DFT results

[rev-vdW-DF2] reaction Ti(CH3)2Cp2* → Ti(CH3)Cp2* + CH3* on N/Ti-terminated TiN(100) (remark: this method puts whole depositions too far uphill): reaction energy for separately adsorbed reactants and products = -0.43 eV
[TASK] an O vacancy with added NH near the interface of orthorhombic Hf0.5Zr0.5O2(100) on amorphous Al2O3, 0.0 Å into the amorphous Al2O3 from interface 1 (remark: one site in one model; a metastable level in HSE06; the passivant doesn't stay bonded at the defect; the same calculation in HSE06 missed its lab check): Et − EV (+2/+1, o-Hf₀.₅Zr₀.₅O₂) = 1.15 eV
[ωB97M-V//ωB97X-D3(BJ)] reactant complex of the gas-phase ligand exchange Mo((CH3)3CN)2Cl2 + Al(CH3)3 → Mo((CH3)3CN)2(CH3)Cl + Al(CH3)2Cl, 2S+1 = 1 (remark: not checked against measurements): enthalpy relative to the separated reactants at 298 K = -83.7 kJ mol⁻¹
[r²SCAN] OZn in P6₃mc, wurtzite-type, uniaxial tension along [0001] superimposed on a constant 4 GPa hydrostatic pressure, other stresses relaxed, stress and strain excluding the hydrostatic preload: enthalpy change ΔH at a tensile strain of 1% = 0.6 meV atom⁻¹, enthalpy change ΔH at a tensile strain of 2.5% = 3.3 meV atom⁻¹, enthalpy change ΔH at a tensile strain of 5% = 13.7 meV atom⁻¹, enthalpy change ΔH at a tensile strain of 7.5% = 32.0 meV atom⁻¹, enthalpy change ΔH at a tensile strain of 10% = 58.8 meV atom⁻¹, enthalpy change ΔH at a tensile strain of 12.5% = 94.2 meV atom⁻¹
[DD-PBE0 on HSE06 geometries] monoclinic O₂Zr, Ba-for-Zr substitution (BaZr), charge -1, spin 1/2, about C1 symmetry, nucleus: Zr with 7 O at 2.05 to 2.23 Å, 2.19 Å from the atom with the most spin (remark: this charge is never the stable one; the isotropic part is numerically unsure by about 3 MHz; the isotropic part lacks core polarization): ⁹¹Zr isotropic hyperfine coupling constant = 5.37 MHz
[r2SCAN+rVV10] a single W adatom at a B step (with a triangular microfacet) of Al(111) (remark: the adatom is metastable, as it's lower once it enters or rearranges the surface; the adatom is partly embedded, or the surface buckles under it): step attachment energy at the ascending step edge, relative to the terrace (negative if bound to the step) = -1.919 eV
[r2SCAN+rVV10] bare Mo(110), Cl atom (bonded to Si) of intact adsorbed SiMeCl3, coverage 0.89 per nm² (remark: at best metastable, as a reacted form is lower): internuclear distance of the chlorine-silicon bond = 2.03 Å, height relative to the topmost heavy atom of the surface before adsorption = 5.6 Å
[r²SCAN] In-Ga-O in the amorphous phase (In:Ga at. ratio 1:2), H atom (neighbours Ga at 1.57 Å (which has 4 O); nearest O at 2.42 and 2.69 Å; H at 2.04 Å) at an O vacancy holding two H (charge 0; as two H on metals; the missing O was bonded to 1 In and 2 Ga; nearest metals Ga at 2.0 Å, Ga at 2.2 Å, In at 2.3 Å, Ga at 2.8 Å and Ga at 3.5 Å) (remark: such values missed their lab check, which had only other elements; a learned potential made the glass): nuclear quadrupole coupling constant C_Q of ²H = 0.072 MHz, ηQ = 0.07
[r²SCAN] Ta4N3 in I4/mmm, interstitial C, most stable site, C next to 6 Ta: Bader charge on C = -1.86 e, V_Bader(C) = 11.0 Å^3
[r2SCAN+rVV10] α-AlF₃(112̄0), reaction Al* + 3 F* + 3 HCOOH(g) → Al vacancy + Al(HCOO)3(g) + 3 HF(g) at a top Al atom (originally bonded to 5 F), surface unit cell of 1.39 nm² (remark: this method missed its lab check on which materials etch): overall energy of reaction per atom etched = 4.07 eV
[RPBE//r2SCAN+rVV10] otherwise H-terminated 4H-SiC(0001), reaction H(g) + SiH2Cl* → SiH2* + HCl(g) (abstraction by a radical) at a surface Si atom, H on an adjacent Si, 0.98 nm² surface cell (remark: r2SCAN+rVV10 missed its lab check on barriers): forward reaction barrier from the adsorbed state = 0.28 eV, TS energy vs. separated reactants = 0.31 eV, energy barrier of the reverse surface reaction, from adsorbed products = 0.73 eV, overall energy barrier including desorption (largest rise from any state to a later one) = 0.31 eV
[HSE06] diamond cubic Si, In–Pt defect pair (InSi–PtSi), M_tot = 1 μ_B at q = 0, M_tot = 0 μ_B at q = -1 (remark: such barriers missed their lab check, and real ones can be far lower): Marcus-theory energy barrier to electron capture, initial charge 0 = 0.13 eV
[HSE06] defect complex of an oxygen vacancy and an added chlorine atom near the a-HfO₂/a-SiO₂ heterointerface, distance from interface 1 into the amorphous HfO₂: 2.7 Å (remark: one site in one model): net spin moment of the cell at charge +3 = 0.00 μB, shortest bond length of the Cl atom, to Hf, charge state +3 = 2.588 Å, q_IAO(Cl), charge state +3 = -0.27 e
[DD-r2SCAN] low quartz (O₂Si), P–P defect pair (PSi–PSi), M_tot = 0 μ_B at q = +2, M_tot = 1 μ_B at q = +1 (remark: one charge is never the lowest (negative U); the pair isn't bound at some charges): (+2/+1) defect level above the top of the valence band = 6.52 eV, (+2/+1) defect level below the bottom of the conduction band = 4.06 eV
[r2SCAN-D4//ωB97X-D3(BJ)] protolytic elimination of HBr from MoBr₄ + N₂H₄ to form Mo(NH₂NH)Br₃ in the gas phase (remark: the same calculation in ωB97M-V missed its lab check on transition metals' reaction enthalpies): reaction enthalpy ΔHr (298 K) = -1.2 kJ mol⁻¹
[RPBE//r2SCAN+rVV10] β-Si3N4(0001) with 6.0 NH2 and 6.0 NH per nm², reaction N-H* + Co(iPr-amd)2 → N-Co(iPr-amd)* + HiPr-amd (first ligand exchange; iPr-amd = N,N'-diisopropylacetamidinato), 1.50 nm² cell (remark: r2SCAN+rVV10 missed its lab check on barriers; a higher saddle may lie on the way): forward reaction barrier from the adsorbed state = 2.12 eV, energy barrier of the reverse surface reaction, from adsorbed products = 0.26 eV, overall energy barrier including desorption (largest rise from any state to a later one) = 2.69 eV
[HSE06] HfO₂ in Pca2₁, Ti–vacancy defect pair (TiHf–VO), defect charge +1, S = 1/2, O position (4 × Hf, d_avg = 2.18 Å), ~C1 point symmetry (remark: the electron may be partly the host's own): sum of Hf atomic spin populations = 0.03 electrons, sum of O atomic spin populations = 0.10 electrons, sum of Ti atomic spin populations = 0.87 electrons
[harmonic transition-state theory on RPBE//rev-vdW-DF2] adsorbed Ru(CO)₄ splitting into adsorbed Ru(CO)₃ and adsorbed CO on the Al-terminated (100) facet of RuAl, precovered with 7.4 CO nm⁻², 1.07 nm² surface supercell (remark: may be too fast, as any rise to the separated fragments isn't counted): base-10 logarithm of the reaction probability per incident gas molecule at 300 °C, if not blocked by the layer = -6.6
[PBEsol] magnesium and germanium co-doped AlN, hexagonal BN-like polymorph with planarity enforced, 25% and 25% of cation sites respectively, zero external stress, random alloy modelled by one Al₂₄Mg₁₂Ge₁₂N₄₈ SQS (remark: not checked against measurements): lattice parameter a = 3.367 Å, c lattice parameter = 4.274 Å
[DD-PBE0 on r2SCAN geometries] interstitial Co in amorphous Y₂Si₂O₇, Fermi level at the middle of the band gap (remark: not checked against measurements; a learned potential made the glass): thermodynamically stable charge state = 2 e
[r2SCAN ΔSCF] metal-insulator-metal stack (amorphous Al₂O₃, TiN(001) electrodes), O atom (bonded to 3 Al at 1.77 to 1.88 Å; 2.4 Å from the defect's centre; 3.7 Å into the amorphous Al2O3 from the electrode's outer plane) at an O vacancy (2.2 Å into the amorphous Al2O3 from the electrode's outer plane) in a stack (remark: atoms' shifts narrowly missed their lab check; one small model of the interface; the stack has a lower, rebuilt form; the oxide's binding energies are probably too high): O 1s CEBE (zero at EF, scale calibrated to one measured line) = 532.70 eV
[LDA on r2SCAN+rVV10 geometries] t-Hf₀.₅Zr₀.₅O₂ (100) slab in vacuum (P42/nmc, 8 cation layers), indexed using lattice parameters 3.6, 3.6 and 5.2 Å, Hf planes alternating with Zr planes, 3 additional peroxidic O per 37 Å² on each of the two surfaces (remark: not checked against measurements): parent bulk phase energy with the monoclinic (P21/c) bulk set to zero = 84.5 meV per cation
[r2SCAN+rVV10 + transition-state theory with a kT/h prefactor] dangling bond of Ge3≡Ge• type near the Ge(001)/GeO₂ interface, 1.5 Å into the Ge from interface 2, total charge 0, reaction: Ge-H + H′2 → Ge-H′ + HH′ (remark: one path at one site in one model; not checked against measurements): log10 of the forward rate constant (s⁻¹) from the ZPE-corrected barrier at 125 °C = -10.1, log10 of the forward rate constant (s⁻¹) from the ZPE-corrected barrier at 400 °C = -0.4, log10(k_rev/s⁻¹) with zero-point energy correction at 125 °C = -10.0, log10(k_rev/s⁻¹) with zero-point energy correction at 400 °C = -0.4
[rev-vdW-DF2//r2SCAN+rVV10] initially pristine MgO (100), with 0.7 O per nm² replaced by S, reaction O(surface) + 1/2 S2(g) → S(surface) + 1/2 O2(g), surface unit cell of 1.41 nm² (remark: not checked against measurements): mean differential reaction energy over the range from zero to this coverage = 1.94 eV